Computed values

1. cobalt triantimonide (space group #204), (100) facet, spin-paired calculation: r²SCAN+rVV10 surface energy 1.09 J/m²